DFT results

A scandium atom occupying a zirconium lattice site neighboring interstitial fluorine in monoclinic zirconium dioxide (space group P2_1/c) was studied in PBE0 (remark: Sc_Zr–F_i(0) can rearrange into a lower defect; the host may rearrange around Sc_Zr–F_i(0); Sc_Zr–F_i can rearrange into a lower defect; the host may rearrange around F_i(0); F_i can rearrange into a lower defect), where its binding energy E_b (Sc_Zr^0 + F_i^0 ⇌ (Sc_Zr-F_i)^0, positive = bound) equals 0.97 eV. Within HSE06, a silicon atom occupying a hafnium lattice site neighboring interstitial oxygen in monoclinic hafnia is found to have a binding energy E_b (Si_Hf^0 + O_i^2+ ⇌ (Si_Hf-O_i)^2+, positive = bound) of 0.85 eV, a binding energy E_b (Si_Hf^0 + O_i^1+ ⇌ (Si_Hf-O_i)^1+, positive = bound) of 1.20 eV, a binding energy E_b (Si_Hf^0 + O_i^0 ⇌ (Si_Hf-O_i)^0, positive = bound) of 0.96 eV and a binding energy E_b (Si_Hf^0 + O_i^2- ⇌ (Si_Hf-O_i)^2-, positive = bound) of 0.96 eV. A carbon atom occupying a nitrogen lattice site neighboring a titanium atom occupying an aluminum lattice site in aluminum nitride was studied in HSE06, where its binding energy E_b (E_F = E_v + E_g/2, positive = bound) equals 1.22 eV, its binding energy E_b (n-type limit, E_F = E_c, positive = bound) equals -0.57 eV and its binding energy E_b (neutral defects, positive = bound) equals 3.10 eV. Within HSE06, an oxygen atom occupying a fluorine lattice site neighboring an yttrium atom occupying a calcium lattice site in α-calcium fluoride is found to have a binding energy E_b (E_F = E_v + E_g/2, positive = bound) of 1.12 eV and a binding energy E_b (neutral defects, positive = bound) of 5.81 eV. Within HSE06, an aluminum atom occupying a hafnium lattice site neighboring an yttrium atom occupying a hafnium lattice site in ordered Hf0.5Zr0.5O2 (space group Pc) (ordered alloy) (remark: the host may rearrange around Al_Hf–Y_Hf(0)) is found to have a binding energy E_b (Al_Hf^0 + Y_Hf^0 ⇌ (Al_Hf-Y_Hf)^0, positive = bound) of 1.34 eV. Within HSE06, a magnesium atom occupying an aluminum lattice site neighboring an aluminum vacancy in theta-aluminum oxide (space group C2/m) (remark: Mg_Al–v_Al can rearrange into a lower defect) is found to have a binding energy E_b (neutral defects, positive = bound) of 0.11 eV. Within HSE06, a boron atom occupying a magnesium lattice site neighboring a magnesium vacancy in magnesia is found to have a binding energy E_b (p-type limit, E_F = E_v, positive = bound) of 0.70 eV, a binding energy E_b (E_F = E_v + E_g/2, positive = bound) of 1.87 eV and a binding energy E_b (neutral defects, positive = bound) of 6.39 eV. Within HSE06, a silicon atom occupying a zinc lattice site neighboring a silicon atom occupying a zinc lattice site in zinc(II) oxide (remark: Si_Zn–Si_Zn(+4) may not be converged) is found to have a binding energy E_b (Si_Zn^2+ + Si_Zn^2+ ⇌ (Si_Zn-Si_Zn)^4+, positive = bound) of -2.23 eV. Ca on Y's site next to Ca on Y's site in cubic Y2O3 (space group Ia-3) was studied in HSE06 (remark: the host may rearrange around Ca_Y–Ca_Y(+1); the host may rearrange around Ca_Y(+1)), where its binding energy E_b (Fermi level at the host's own trapped hole's level, positive = bound) equals 0.45 eV. Within PBE0, a gallium-on-zinc antisite defect neighboring a gallium-on-zinc antisite defect in IGZO (space group P2/m) (ordered alloy) is found to have a binding energy E_b (Ga_Zn^1+ + Ga_Zn^1+ ⇌ (Ga_Zn-Ga_Zn)^2+, positive = bound) of -0.41 eV. Within HSE06, a fluorine atom occupying a sulfur lattice site neighboring interstitial hydrogen in 2H-molybdenum disulphide (space group P6_3/mmc) is found to have a binding energy E_b (p-type limit, E_F = E_v, positive = bound) of -0.11 eV, a binding energy E_b (E_F = E_v + E_g/2, positive = bound) of 0.90 eV, a binding energy E_b (n-type limit, E_F = E_c, positive = bound) of 1.16 eV and a binding energy E_b (neutral defects, positive = bound) of 1.13 eV. Within HSE06, a nitrogen atom occupying an oxygen lattice site neighboring a silicon atom occupying a lanthanum lattice site in A-type lanthana is found to have a binding energy E_b (E_F = E_v + E_g/2, positive = bound) of 0.56 eV, a binding energy E_b (n-type limit, E_F = E_c, positive = bound) of 0.38 eV and a binding energy E_b (neutral defects, positive = bound) of 3.01 eV. Within r2SCAN, an antimony atom occupying a tin lattice site neighboring an oxygen vacancy in tetragonal rutile stannic oxide is found to have a binding energy E_b (Sb_Sn^1+ + V_O^2+ ⇌ (Sb_Sn-V_O)^3+, positive = bound) of -1.00 eV and a binding energy E_b (Sb_Sn^1+ + V_O^0 ⇌ (Sb_Sn-V_O)^1+, positive = bound) of 0.55 eV. Within r2SCAN, substitutional indium neighboring substitutional silicon in germanium is found to have a binding energy E_b (In_Ge^1- + Si_Ge^0 ⇌ (In_Ge-Si_Ge)^1-, positive = bound) of -0.02 eV. A hafnium atom occupying a silicon lattice site neighboring interstitial lithium in α-quartz silicon dioxide was studied in HSE06 (remark: the host may rearrange around Hf_Si–Li_i(-1); the host may rearrange around Li_i(-1)), where its binding energy E_b (Hf_Si^0 + Li_i^1- ⇌ (Hf_Si-Li_i)^1-, positive = bound) equals 1.19 eV. A silicon-on-nitrogen antisite defect neighboring interstitial oxygen in β-silicon nitride (space group P6_3/m) was studied in r2SCAN (remark: Si_N–O_i(+1) can rearrange into a lower defect; the host may rearrange around Si_N–O_i(+1); Si_N–O_i can rearrange into a lower defect), where its binding energy E_b (Si_N^1+ + O_i^0 ⇌ (Si_N-O_i)^1+, positive = bound) equals 3.01 eV.